DFT results

zincblende GeSi, interstitial gold atom (Au_{i}), ordered model, charge +1 | DFT-r2SCAN | Au-Si bond length (3 nearest Si atoms): 2.45 Å | Au-Ge bond length (3 nearest Ge atoms): 2.54 Å